DFT results

AlN(10-10) with NH2 and H coadsorbed on all surface Al and N sites, respectively (one per site), reaction N-H* + N-Al(NH2)2* → (N)2Al(NH2)* + NH3 (condensation; following N-H* + AlMe3 → N-AlMe2* + CH4 and then N-AlMe2* + NH3 → N-AlMe(NH2)* + CH4 and then N-AlMe(NH2)* + NH3 → N-Al(NH2)2* + CH4; the grafted Al is bonded to one N and one NH2 of the surface), cell area 0.93 nm²; r2SCAN+rVV10; zero-point correction to the activation barrier -0.10 eV
β-Si3N4(0001) with 6.0 Si-H and 6.0 NH per nm², etch step (*N)2(*NH)SiH + HCl(g) → (*N)2(*NH)SiCl + H2(g) (HCl replacing H), 1.50 nm² cell; r2SCAN+rVV10; ZPE correction to the activation energy from the adsorbed state -0.01 eV; ΔZPE (separated reactants → TS) 0.03 eV; zero-point contribution to the adsorption energy of the reactant 0.05 eV; ZPVE term in ΔEr (sep. reactants → sep. products) -0.11 eV